Calculated properties

dissociative attachment process e + NbFCl3 → Cl⁻ + NbFCl2 in the gas phase
functional: CCSD(T)//ωB97X-D3(BJ)
remark: not checked against measurements
thermochemical threshold energy at 0 K: 0.49 eV

Cu, hydrogen at an interstitial site, in the lowest-lying minimum on its diffusion path
functional: GGA-PBEsol
remark: this method missed its lab check
relaxation volume: 2.6 Å³